## monoclinic ZrO<sub>2</sub> in No. 14, magnesium-on-zirconium substitution neighboring a niobium-on-zirconium substitution (Mg<sub>Zr</sub>–Nb<sub>Zr</sub>), charge -2, spin 1/2, about C1 symmetry, nucleus: O with 1 Nb at 2.01 Å and 2 Zr at 2.09 to 2.14 Å, 2.01 Å from the atom with the most spin
PBEsol on HSE06 geometries results
remark: the sign means little, as η is near 1
electric quadrupole interaction constant eQV_zz/h of O-17: -1.26 MHz

## o-HfO<sub>2</sub> in No. 29, fluorine-on-oxygen substitution neighboring a nitrogen-on-oxygen substitution (F<sub>O</sub>–N<sub>O</sub>), charge +1, spin 1/2, on the O site with 3 Hf at a mean 2.10 Å and the O site with 3 Hf at a mean 2.10 Å, about C1 symmetry, nucleus: O with 4 Hf at 2.12 to 2.24 Å, 2.79 Å from the atom with the most spin
r2SCAN on HSE06 geometries results
remark: the electron may be partly the host's own
electric quadrupole interaction constant eQV_zz/h of O-17: -1.58 MHz
atomic spin population (Voronoi partitioning): 0.025 electrons

## ZnO, silver-on-zinc substitution neighboring a nitrogen-on-oxygen substitution (Ag<sub>Zn</sub>–N<sub>O</sub>), charge -1, spin 1/2, about C3v symmetry, nucleus: O with 3 Zn at 1.92 to 1.93 Å and 1 Ag at 2.25 Å, 3.59 Å from the atom with the most spin, mean of 3 alike
r2SCAN on HSE06 geometries results
electric quadrupole interaction constant eQV_zz/h of O-17: 1.51 MHz
atomic spin population (Voronoi partitioning): 0.033 electrons

## cubic Y<sub>2</sub>O<sub>3</sub>, tin-on-yttrium substitution (Sn<sub>Y</sub>), charge 0, spin 1/2, on the Y site with 6 O at a mean 2.28 Å, about S6 symmetry, nucleus: O with 3 Y at 2.26 to 2.33 Å and 1 Sn at 2.27 Å, 2.27 Å from the atom with the most spin, mean of 6 alike
r2SCAN on HSE06 geometries results
remark: this charge is never the stable one
electric quadrupole interaction constant eQV_zz/h of O-17: -3.17 MHz
atomic spin population (Voronoi partitioning): 0.082 electrons

## HfZrO4 in Pc, La on Zr's site next to W on Hf's site, polar orthorhombic phase, Hf and Zr in alternate (001) planes, charge -2, spin 3/2, about C1 symmetry, nucleus: O with 1 Hf at 2.03 Å and 2 Zr at 2.04 to 2.15 Å, 2.85 Å from the atom with the most spin
DD-PBE0 on HSE06 geometries results
remark: the sign means little, as η is near 1
electric quadrupole interaction constant eQV_zz/h of O-17: 0.88 MHz